Calculated properties

r2SCAN+rVV10 gives Ir(111) deposited on RuO$_2$(101) an interfacial work of separation of 2.57 J m⁻², a shortest distance across the interface of 1.98 angstrom and a contact potential of 0.29 eV.
r2SCAN predicts that Ni$_2$Si on a 6H-SiC(000-1) substrate has an areal energy density of the interface of 1.85 J m⁻².